[r2SCAN] HfCuAsSe (P3m1): ρ = 8.17 g/cm³, E_hull (compound itself excluded from the hull) = 14 meV atom⁻¹, E_coh = 4.82 eV atom⁻¹
[r2SCAN] SrMo2O4 (P4/mmm), spin-restricted: ρ = 6.67 g/cm³, E_coh = 5.78 eV atom⁻¹, density of states at the Fermi level = 0.521 per eV per atom
[r2SCAN] Sr3WP4 (P-42_1c): ρ = 4.44 g/cm³, E_hull (compound itself excluded from the hull) = 118 meV atom⁻¹, E_coh = 4.29 eV atom⁻¹
[r2SCAN] Mn4NiIrAs (P4/mmm): ρ = 8.65 g/cm³, E_hull (compound itself excluded from the hull) = 89 meV atom⁻¹, E_coh = 4.24 eV atom⁻¹, density of states at the Fermi level = 0.48 per eV per atom
[r2SCAN] Sr3SnO4 (Pca2_1): ρ = 5.23 g/cm³, E_coh = 5.06 eV atom⁻¹
[r2SCAN] Fe3Ga5O12 (Pm): ρ = 5.46 g/cm³, E_hull (compound itself excluded from the hull) = 33 meV atom⁻¹, E_coh = 5.02 eV atom⁻¹
[r²SCAN+U] CuAl2O4 (Imma): ρ = 4.59 g/cm³, E_hull (compound itself excluded from the hull) = 62 meV atom⁻¹ [observed: CuAl2O4 (spinel, Fd-3m): density = 4.625 g/cm³ (X-ray density)]
[r²SCAN+rVV10] LaVS4 (P21/c): ρ = 4.38 g/cm³, E_hull (compound itself excluded from the hull) = 89 meV atom⁻¹, E_coh = 5.11 eV atom⁻¹